First-principles data

1. GaKC2O6 (R-3): MN15 calculated smallest direct gap 8.999 eV, median energy of the optical transitions 17.38 eV
2. ordered Mg0.5Cd0.5Se (Amm2), ε_biax = -0.5% in the (100) plane: WC calculated smallest direct gap 1.295 eV
3. Bi2CaO6 (P-31m): HLE17 calculated smallest direct gap 1.588 eV
4. GaSF (Amm2): HSE06+D3 calculated smallest direct gap 3.882 eV
5. GeSi5 (C222): GFN1-xTB (tight binding) calculated smallest direct gap 0.408 eV
6. C6H4N2Se (P21/c), at 6 GPa: GW (G₀W₀@r2SCAN) calculated smallest direct gap 4.742 eV
7. VInMg2O6 (R3): DSH calculated smallest direct gap 4.250 eV
8. ordered In0.25Al0.75S (P6_3mc), ε_biax = +3% in the (0001) plane: HSE06+D3 calculated smallest direct gap 2.602 eV, mean in-plane stress, positive in tension 3.503 GPa
9. WHfO5 (Pm), ε_biax = +1% in the (001) plane: WC calculated smallest direct gap 1.665 eV
10. CO2 (P42/mnm): r²SCAN calculated smallest direct gap 1.459 eV
11. PdTa2S6 (C2/m), +3% biaxial strain in (100), no Poisson relaxation: HSE06+D3(BJ) calculated smallest direct gap 1.056 eV, energy relative to the unstrained cell 21.34 meV/atom, mean in-plane stress, positive in tension 5.862 GPa
12. ScInCl6 (C2): r²SCAN calculated smallest direct gap 4.022 eV